DFT results

| Compound | Space group | Method | D(E) averaged from about 0.2 eV below to about 0.2 eV above E<sub>F</sub> [states/eV per atom] |
|---|---|---|---|
| Sr2Ga3 | Fdd2 | DFT-r2SCAN | 0.536 |